Calculated properties

Task: estimate the VASP (HSE06 single points, Freysoldt) result for 3-fold VO beside the dopant in La-doped polar HfO2 with Δμ(O) = −4 eV.
Answer: structural relaxation energy associated with the first electron 1.11 eV, vertical excitation energy of the first trapped electron to the conduction band edge 3.20 eV and E_bind 1.77 eV